Within r2SCAN meta-GGA, CaLaGa3O7 (Cmm2) (remark: signs depend on the cell's orientation) is found to have a nonlinear optical coefficient d31 of 0.25 pm/V, a nonlinear optical coefficient d33 of 0.19 pm/V and a nonlinear optical coefficient d32 of -0.13 pm/V.